Within PBEsol+DMFT, Cr5NiTe8 in P2/m is found to have a largest persistent d-electron local moment in the paramagnet of 3.928 μB and a largest instantaneous d-shell magnetic moment of 4.074 μB.

Within rev-vdW-DF2, Sn3MoS4Se4 in Pm is found to have a DOS within ~0.4 eV of EF of 0.313 states/eV per atom.

Within hybrid DFT (HSE06), Sc8AsP3Se4 in R-3m is found to have a cell volume per atom of 19.6 Å^3/atom.

CdPb3Te4 in P-43m was studied in DFT (r2SCAN), where its E_f equals -0.31 eV atom⁻¹.